formula, space group, case, functional, remark, result
orthorhombic Pb-Sn compound PbSn, No. 51, -, GGA-PBEsol, -, formation energy 0.18 eV per atom
KCaCO3F, P-6m2, "(11-20) surface, 12.9 Å film", LDA, doubtful: it includes the strain energy of another functional's geometry, surface energy 0.56 J/m²